Compound	Space group	System	Theory	Remark	Result
(010)-oriented Au2La2Ni surface	C2/m	6.0 Å film	r2SCAN meta-GGA	-	⟨dNN⟩ 2.670 Å; distance between the top and bottom atomic planes of the slab 4.063 Å; closest atom–atom distance 2.513 Å
(100)-oriented AgIn2PSe2 surface	I-4m2	6.3 Å film	r2SCAN meta-GGA	-	⟨dNN⟩ 2.562 Å; distance between the top and bottom atomic planes of the slab 4.862 Å; closest atom–atom distance 2.502 Å
PtIn4	P4/nbm	(101) surface, 4.3 Å film	DFT (PBEsol)	-	⟨dNN⟩ 2.684 Å; distance between the top and bottom atomic planes of the slab 3.988 Å; closest atom–atom distance 2.645 Å
(001)-oriented F4LiSc surface	I41/a	5.0 Å film	HSE06 hybrid DFT	-	⟨dNN⟩ 1.933 Å; distance between the top and bottom atomic planes of the slab 4.288 Å; closest atom–atom distance 1.923 Å
(11-20)-oriented CaSi2SrZn2 surface	P-3m1	6.3 Å film	r2SCAN meta-GGA	-	⟨dNN⟩ 2.615 Å; distance between the top and bottom atomic planes of the slab 4.508 Å; closest atom–atom distance 2.344 Å
(010)-oriented CsPdTe surface	C2/m	9.1 Å film	r2SCAN meta-GGA	-	⟨dNN⟩ 2.907 Å; distance between the top and bottom atomic planes of the slab 7.638 Å; closest atom–atom distance 2.531 Å
Co5Ni	P-62m	(10-10) surface, 14.8 Å film	r2SCAN meta-GGA	-	⟨dNN⟩ 2.415 Å; distance between the top and bottom atomic planes of the slab 13.46 Å; closest atom–atom distance 2.370 Å
Ag2Cu3Al2	C2/m	(001) surface, 13.8 Å film	r2SCAN meta-GGA	-	⟨dNN⟩ 2.530 Å; distance between the top and bottom atomic planes of the slab 12.55 Å; closest atom–atom distance 2.441 Å
(11-20)-oriented Ga2MnRh3 surface	P-3m1	4.2 Å film	DFT (PBEsol)	-	⟨dNN⟩ 2.550 Å; distance between the top and bottom atomic planes of the slab 2.314 Å; closest atom–atom distance 2.544 Å
(10-10)-oriented Au3GeSc4 surface	R-3m	4.1 Å film	r2SCAN meta-GGA	-	⟨dNN⟩ 2.732 Å; distance between the top and bottom atomic planes of the slab 3.364 Å; closest atom–atom distance 2.643 Å
(010)-oriented MnPtRh3 surface	P21/m	7.6 Å film	DFT (PBEsol)	not the ground state	⟨dNN⟩ 2.595 Å; distance between the top and bottom atomic planes of the slab 5.812 Å; closest atom–atom distance 2.556 Å
(001)-oriented S3SnSr2 surface	C2/c	7.9 Å film	HSE06 hybrid DFT	-	⟨dNN⟩ 2.691 Å; distance between the top and bottom atomic planes of the slab 6.548 Å; closest atom–atom distance 2.568 Å
Pd4Si	-	(101) thin film, about 9 Å thick, with Ag for the outermost Pd	DFT (PBEsol)	-	⟨dNN⟩ 2.383 Å; z_max − z_min of the atomic positions 8.076 Å; substituent–host NN distance in the slab 2.524 Å
(110)-oriented ScW surface	P4/nmm	9.1 Å film	r2SCAN meta-GGA	-	⟨dNN⟩ 2.702 Å; distance between the top and bottom atomic planes of the slab 7.053 Å; closest atom–atom distance 2.542 Å
YPd2Sb	P63/mmc	(11-20) surface, 11.3 Å film	r2SCAN meta-GGA	-	⟨dNN⟩ 2.755 Å; distance between the top and bottom atomic planes of the slab 9.314 Å; closest atom–atom distance 2.637 Å
HfZrAuAg	P4mm	(110) surface, 7.3 Å film	r2SCAN meta-GGA	-	⟨dNN⟩ 2.811 Å; distance between the top and bottom atomic planes of the slab 5.102 Å; closest atom–atom distance 2.701 Å
NbW3Mo	Fmm2	(010) surface, 9.0 Å film	r2SCAN meta-GGA	-	⟨dNN⟩ 2.698 Å; distance between the top and bottom atomic planes of the slab 6.885 Å; closest atom–atom distance 2.667 Å
Zr5NO2	-	(110) film, about 10 Å thick (on the ordered crystal's own axes), with C for the outermost O	DFT (PBEsol)	-	⟨dNN⟩ 2.164 Å; z_max − z_min of the atomic positions 8.922 Å; substituent–host NN distance in the slab 2.089 Å
(010)-oriented CeRuSn surface	C2/m	4.8 Å film	r2SCAN meta-GGA	-	⟨dNN⟩ 2.356 Å; distance between the top and bottom atomic planes of the slab 3.113 Å; closest atom–atom distance 2.165 Å
(001)-oriented CIn2Ti4 surface	I41/amd	6.4 Å film	r2SCAN meta-GGA	-	⟨dNN⟩ 2.323 Å; distance between the top and bottom atomic planes of the slab 4.242 Å; closest atom–atom distance 2.039 Å
(010)-oriented LaNi4Y2Zn2 surface	C2/m	4.1 Å film	r2SCAN meta-GGA	-	⟨dNN⟩ 2.500 Å; distance between the top and bottom atomic planes of the slab 2.746 Å; closest atom–atom distance 2.410 Å
InMgNi2	-	(10-10) thin film, about 11 Å thick (on the ordered crystal's own axes), with Tl for the outermost In	DFT (PBEsol)	-	⟨dNN⟩ 2.453 Å; z_max − z_min of the atomic positions 9.969 Å; substituent–host NN distance in the slab 2.628 Å
(010)-oriented MgSe4TeZn4 surface	Imm2	4.1 Å film	HSE06 hybrid DFT	-	⟨dNN⟩ 2.420 Å; distance between the top and bottom atomic planes of the slab 2.759 Å; closest atom–atom distance 2.373 Å
Mn3PtS8	R-3m	atomically thin sheet, 2 layers	r2SCAN+rVV10	-	⟨dNN⟩ 2.348 Å; z_max − z_min of the atomic positions 8.373 Å; average layer spacing d_avg 5.746 Å